Computed values

- diamond cubic elemental silicon, S at a substitutional site, charge +1, spin 1/2, about C3v symmetry, nucleus: Si with 4 Si at 2.35 to 2.37 Å, 2.35 Å from the atom with the most spin, mean of 9 alike: HSE06 site spin magnetisation (Voronoi-cell integration) 0.009 electrons, atomic s spin population ρs (PAW sphere) -0.001 electrons, p-orbital spin population in the atom's PAW sphere -0.002 electrons, atomic d spin population ρd (PAW sphere) 0.002 electrons